When the (11-20) surface of trigonal Nb3W2Mo [P3m1, #156] (6.8 Å thick film) is calculated with PBE, the density of states within about 0.2 eV of the Fermi energy is 1.059 states/eV per atom.
We ran PBE+D3(BJ) on monoclinic NbW2S5Se [Cm, #8] and found that its density of states within about 0.2 eV of the Fermi energy is 0.341 states/eV per atom.
When a (110)-cut slab of YNbPd (ca. 9 Å thick) is calculated with PBE, the density of states within about 0.2 eV of the Fermi energy is 1.071 states/eV per atom.
We ran vdW-DF2 on a sheet of CuCrBr4 [P2/m] (2 layers) and found that its density of states within about 0.2 eV of the Fermi energy is 0.649 states/eV per atom, its spin polarisation in the vicinity of the Fermi level is 90.25 % and its highest spin magnetic moment among all atomic sites is 3.341 Bohr magnetons.